Li3AuHg2In3 in P-62m by DFT-r2SCAN -> V_zz(Au) 11.5 ×10²¹ V/m², (V_xx − V_yy)/V_zz at the Au site 0.00, magnitude of C_Q(Au) 151 MHz, position of the highest-frequency peak in the gold NQR spectrum 75.7 MHz, V_zz(Hg) 33.6 ×10²¹ V/m²
iridarsenite (IrAs₂) by DFT-r2SCAN -> V_zz(Ir) 17.4 ×10²¹ V/m², (V_xx − V_yy)/V_zz at the Ir site 0.65, magnitude of C_Q(Ir) 343 MHz, position of the highest-frequency peak in the iridium NQR spectrum 183 MHz
rhombohedral SrIrGa₂ in R-3m, no. 166 by DFT-r2SCAN -> V_zz(Ir) 13.3 ×10²¹ V/m², (V_xx − V_yy)/V_zz at the Ir site 0.00
tetragonal Ti₄Cu₃Au in P4mm, no. 99 by DFT-r2SCAN -> V_zz(Au) -13.2 ×10²¹ V/m², (V_xx − V_yy)/V_zz at the Au site 0.00, magnitude of C_Q(Au) 174 MHz, position of the highest-frequency peak in the gold NQR spectrum 87.1 MHz
Ca2Cu4AuAs3 in P-4m2 by DFT-r2SCAN -> V_zz(Au) 10.7 ×10²¹ V/m², (V_xx − V_yy)/V_zz at the Au site 0.00
tetragonal SrPt₂Ga₂ in I4/mmm, no. 139 by DFT-r2SCAN -> V_zz(Pt) -2.90 ×10²¹ V/m², (V_xx − V_yy)/V_zz at the Pt site 0.00
IrGe2 in C2/m by DFT-r2SCAN -> V_zz(Ir) 13.2 ×10²¹ V/m², (V_xx − V_yy)/V_zz at the Ir site 0.35, magnitude of C_Q(Ir) 260 MHz, position of the highest-frequency peak in the iridium NQR spectrum 133 MHz
tetragonal MgMoPt₂ in P4/mmm, no. 123 by DFT-r2SCAN -> V_zz(Mo) -0.01 ×10²¹ V/m², V_zz(Pt) 4.80 ×10²¹ V/m²